Calculated properties

With rev-vdW-DF2//r²SCAN+rVV10, we obtain for the reaction O-H* + HfCpCl3 → O-HfCl3* + CpH (HfCpCl3 = trichloro(cyclopentadienyl)hafnium) at a full inhibitor layer of bis(dimethylamino)dimethylsilane (bound by SiMe2(NMe2)2 + H* → SiC4H12N* + C2H7N; 2.1 per nm²), less one molecule per cell, on amorphous SiO2 with 4.1 OH per 100 Å² of surface (1.45 nm² supercell) (remark: not checked against measurements; one patch of a glass that a learned potential made; the reference layer relaxed to a lower form; the slab has a lower form) a transition-state level, with the zero of energy at the separated reactants of 0.94 eV, a ΔE‡ (from the adsorbed state) of 1.61 eV, a ΔETS, inhibited minus uninhibited surface, each at its best site of 0.78 eV, a ΔE_rxn (separated reactants → adsorbed products) of 0.26 eV and a net reaction energy with reactants and products at infinite separation of 0.09 eV.